We ran HSE06 hybrid DFT on ZrSi3S8 (P21/c) and found that its calculated minimum vertical gap between the valence and conduction bands is 1.72 eV and its calculated electronic band gap E_g with SOC included is 1.58 eV.
We ran r²SCAN+rVV10 on W2SiS6 (P2) and found that its shear elastic modulus is 20 GPa and its elastic modulus is 49 GPa.
When the (201) face of Zr₁₁YN₁₆ (Pm) is calculated with r2SCAN meta-GGA, the surface energy σ is 1.73 J m⁻².
We ran r²SCAN+rVV10 on MoTe₅O₁₈ (P3̄) and found that its theoretical density is 6.20 g cm⁻³, its energy relative to the most stable decomposition products is 16 meV/atom and its E_coh per atom is 4.08 eV/atom.
When the (201) face of BeAs₂O₆ (C2) is calculated with r2SCAN meta-GGA, the surface energy σ is 0.69 J m⁻².
When tetragonal ZnNi is calculated with r2SCAN meta-GGA, the bulk elastic modulus is 171 GPa.
We ran r²SCAN+D4 on Pt₂B (P3̄m1) and found that its bulk elastic modulus is 235 GPa.
When Ga₂GeTe₄ (R3̄m) is calculated with r²SCAN+rVV10, the bulk elastic modulus is 29 GPa.
When La3Tm2Ru2 (C2/c) is calculated with r2SCAN meta-GGA, the E_form is -0.34 eV/atom.
We ran r²SCAN+rVV10 on the (100) face of GaCuO₂ (Pna2₁) and found that its surface energy σ is 1.02 J m⁻².
We ran a learned potential, on slabs that it relaxed and DFT didn't on Ba₃SiO₅ (I4/mcm) and found that its mean surface energy γ of the equilibrium morphology (slabs relaxed by ML force field, not by DFT) is 0.94 J m⁻², its fractional contribution of the dominant facet family to the Wulff surface area, using MLFF-relaxed rather than DFT-relaxed slabs is 49 %, its flatness of the equilibrium crystal shape from slabs relaxed with a machine-learning potential rather than DFT is 1, its Wulff shape elongation (MLIP-relaxed slabs, no DFT relaxation) is 1.08 and its equilibrium morphology sphericity (slabs optimised by ML potential, not by DFT) is 0.94.
We ran GW (G₀W₀@HSE06) on beta-AuSe (C2/m) (start: HSE06) and found that its calculated E_gap is 0.43 eV. When it is measured, the band gap is 0.7 eV (β, bulk).
When the (110) surface of Be2GeCN4 (I-4) is calculated with r2SCAN meta-GGA, the surface energy σ is 1.96 J m⁻².
We ran r²SCAN+D4 on the (001) surface of Lu3SeS (P4/nmm) and found that its electron work function is 3.66 eV.
We ran r2SCAN meta-GGA on In15IrV15AsO64 (P1) and found that its atomic volume is 11.0 Å3/atom.
We ran HSE06 hybrid DFT on GaIn₂Te₃ (C2/m) and found that its calculated E_gap is 1.81 eV.